DFT results

Crystal; Space group; System; Functional; Remark; Result
LaAu2Li2; I4/mmm; -0.8% biaxial strain in the (001) plane; r²SCAN; -; "mean density of states in a window of roughly ±0.2 eV centred on EF 0.457 states/eV per atom; energy difference ΔE with respect to the unstrained lattice 0.846 meV/atom; average in-plane normal stress (+ tensile, − compressive) -0.716 GPa"
monoclinic Ni₃Au₄; Cm; -; r²SCAN; -; "mean density of states in a window of roughly ±0.2 eV centred on EF 0.771 states/eV per atom; spin polarisation in the vicinity of the Fermi level -58.86 %; maximum local spin moment 0.657 μB"
rhombohedral nickel oxide; R3m; -; PBEsol; doubtful: two programs disagree under PBEsol; mean density of states in a window of roughly ±0.2 eV centred on EF 0.970 states/eV per atom
orthorhombic Al₆CuRu₂; Immm; using the Ag₂CuAl₆ cell parameters; r²SCAN; -; mean density of states in a window of roughly ±0.2 eV centred on EF 0.478 states/eV per atom